{"formula": "AlCoFe4", "sg": "P4/mmm", "case": "(1 0 1) surface plane", "xc": "r2SCAN meta-GGA", "surface energy per unit area [J m⁻²]": 2.3}
{"formula": "AlSm4S2", "sg": "Cmcm", "case": "(1 3 1) surface plane", "xc": "r2SCAN+rVV10", "surface energy per unit area [J m⁻²]": 1.1}
{"formula": "Ti5As3", "sg": "P63/mcm", "case": "(11-22) surface", "xc": "r2SCAN meta-GGA", "surface energy per unit area [J m⁻²]": 1.4}
{"formula": "Ga2Au3Y", "sg": "Pnma", "case": "(3 1 0) surface plane", "xc": "r2SCAN meta-GGA", "surface energy per unit area [J m⁻²]": 1.0}
{"formula": "La2SnTe", "sg": "C2/c", "case": "(22-1) surface", "xc": "r2SCAN+rVV10", "surface energy per unit area [J m⁻²]": 0.9}
{"formula": "Zr6Pd7Al16", "sg": "Fm-3m", "case": "(110) surface", "xc": "r2SCAN meta-GGA", "surface energy per unit area [J m⁻²]": 1.7}
{"formula": "YPt2B", "sg": "P6222", "case": "(20-21) surface", "xc": "r2SCAN meta-GGA", "surface energy per unit area [J m⁻²]": 1.8}
{"formula": "Ni2Co2GdB", "sg": "Cmm2", "case": "(1 3 2) surface plane", "xc": "r2SCAN meta-GGA", "surface energy per unit area [J m⁻²]": 2.0}